Calculated properties

Within HSE06, GdCsTe2 (P6_3/mmc) is found to have a magnetic moment of 1.75 Bohr magnetons per atom.

NiHfSr2O6 (P4/mmm) was studied in MS0, where its magnetic moment equals 0.00 Bohr magnetons per atom.

Co2InAg3Cu4 (Amm2) was studied in WC, where its magnetic moment equals 0.32 Bohr magnetons per atom.

Within MS0, Hf2Ir2Co2InPb (P-4m2) is found to have a magnetic moment of 0.38 Bohr magnetons per atom.